Computed values

Compound & Theory & Remark & log10(k_des/s⁻¹) at 200 °C & log10(k_des/s⁻¹) at 300 °C & log10(k_des/s⁻¹) at 400 °C \\
\hline
SiH₂Cl₂_ads on molybdenum (110) & detailed balance with unit sticking on r2SCAN+rVV10//rev-vdW-DF2 & the same calculation in rev-vdW-DF2 missed its lab check on binding energies; some starts fell apart, so it may be short-lived & -13.8 & -8.5 & -4.8 \\